Calculated properties

compound	symmetry	system	method	remark	result	experimental value
Ba2Ru2O7	No. 227	-	PBEsol+DMFT at 600 K	-	proportion of states on the magnetic ions at that gap's poorer edge 0.00 %	-
Magnéli phase V5O9	-	-	r2SCAN+U+rVV10	-	maximum local magnetic moment 1.40 μ_B; saturation magnetic polarisation Js 0.58 T; abs((N_↑ − N_↓)/(N_↑ + N_↓)) at EF 100 %; ferromagnetic stabilization energy relative to the lowest competing magnetic order 11 meV per magnetic atom	-
La2Pd2O5	P42/m	(110) surface	r2SCAN+rVV10	-	surface energy σ 1.49 J/m2	-
Zn2Si2AsP3	C2	(001) surface	r2SCAN+rVV10	-	surface energy σ 1.15 J/m2	-
Al2GeTe	I-42d	-	r²SCAN	-	V/N 26.8 Å3/atom	-
(1 1 4) SrRuO4 surface	No. 88	-	r²SCAN	perhaps lowered by a distortion	surface energy σ 0.52 J/m2	-
TaMoO4	Cmmm	-	r²SCAN	-	density 7.97 g/cm^3; ΔE vs. competing phases 71 meV per atom; cohesive energy of the solid 6.68 eV atom⁻¹	-
HfWO4	No. 2	-	r²SCAN	-	V/N 11.6 Å3/atom	-
Cd3MnTe4	Pmm2	-	r²SCAN	-	modulus of elasticity in shear 14 GPa; tensile modulus 37 GPa	-
(1 2 0) Tl4SeI2 surface	No. 55	-	r2SCAN+rVV10	-	surface energy σ 0.25 J/m2	-
hexagonal Ta2N	No. 162	-	r2SCAN, quasi-harmonic to first order	-	direction-averaged linear expansion coefficient αL(300 K) computed with the r2SCAN functional 5.0 ×10⁻⁶ K⁻¹; average linear thermal expansion coefficient from 300 to 1000 K calculated with r2SCAN 5.8 ×10⁻⁶ K⁻¹; r2SCAN Grüneisen parameter γ at 300 K 1.74; (∂P/∂T)_V at 300 K (r2SCAN) 4.47 MPa/K	Ta2N (P63/mmc): linear thermal expansion coefficient 5.2 10⁻⁶/K (293 to 1273 K, bulk material)
Fe3Ir	P-6m2	(20-23) surface	r²SCAN	-	surface energy σ 2.10 J/m2	-